First-principles data

V3Mo3Si2 (R32), (10-10) surface, 9.7 Å film by HSE => calculated electronic band gap 0.00 eV
AlCdAsS (R3m) by AM05 => calculated electronic band gap 1.21 eV
Ru2LaB2 (Fddd) by HSE => calculated electronic band gap 0.00 eV
NaCl-type YSb by HSE12 => calculated electronic band gap 0.00 eV
Co3Ni (Pm-3m), (111) surface, 4.0 Å film by HSE => calculated electronic band gap 0.00 eV
Cu2YLaO4 (P-3m1) by HSE => calculated electronic band gap 3.90 eV
Cu3AgRh2 (P4/mmm) by PBEsol+DMFT => calculated electronic band gap 0.00 eV
TiSrF6(110) (Fm-3m), 9.1 Å thick film by HSE => calculated electronic band gap 5.32 eV
InGd (R-3m) by HSE03 => calculated electronic band gap 0.00 eV
Rh3Cu (I4/mmm) by HSE => calculated electronic band gap 0.00 eV
Sb2Te3 (P-3m1), sheet, 3L by HISS => calculated electronic band gap 0.82 eV [expt.: bulk Sb2Te3 (rhombohedral, R-3m): band gap = 0.3 eV]
Y2In4O9 (Cm) by TM => calculated electronic band gap 1.68 eV
Pb3GeO8 (P2) by HSE => calculated electronic band gap 0.63 eV
Ca2BN2F (Pnma), (001) surface, 9.9 Å film by HISS => calculated electronic band gap 4.04 eV
AcOBr (P4/nmm) by HSE => calculated electronic band gap 5.49 eV
Zn3CoTi4(110) (P4/mmm), 4.3 Å thick film by PBEsol+SOC => calculated electronic band gap 0.00 eV
Nb2Zr3N5(100) (C2/m), 13.8 Å thick film by WC => calculated electronic band gap 0.00 eV
CuMgCa(100) (Pbcm), 11.4 Å thick film by HSE => calculated electronic band gap 0.00 eV
Pt2LaGe(110) (Pnma), 7.7 Å thick film by HSE => calculated electronic band gap 0.00 eV
TeAsCl (P3m1), sheet, 2L by HSE06+D3(BJ) => calculated electronic band gap 0.70 eV
CoZrHfAs, (100) film, thickness t ≈ 10 Å (ordered-cell indices), P substitution at the outermost As sites by r²SCAN => calculated electronic band gap 0.00 eV
Pt2IrB2(100) (C2/m), 12.1 Å thick film by HSE => calculated electronic band gap 0.00 eV
Zr3PtNi2Zn3 (P-62m), (10-10) surface, 12.0 Å film by HISS => calculated electronic band gap 0.00 eV
Hg6SeSTe4 (Cm) by AM05 => calculated electronic band gap 0.00 eV
TeS (C2) by evGW0@r2SCAN => calculated electronic band gap 1.34 eV
Al3NiRu4Ge2 (C2/m) by r²SCAN => calculated electronic band gap 0.00 eV
GaPdY2(110) (Fm-3m), 7.4 Å thick film by HSE => calculated electronic band gap 0.00 eV
AmOCl (P4/nmm), (100) surface, 3.9 Å film by GGA-PBEsol (remark: doubtful) => calculated electronic band gap 0.00 eV
AgInBi (F-43m), (110) surface, 9.6 Å film by HSE03 => calculated electronic band gap 0.00 eV
BaPdZn2 (Cmcm) by r²SCAN => calculated electronic band gap 0.00 eV
Sn3TaS8 (C2/m) by HSE06+D3(BJ) => calculated electronic band gap 0.00 eV
ordered ScTe0.5Se0.5(11-20) (P63/mmc), 3.9 Å thick film by HSE => calculated electronic band gap 0.00 eV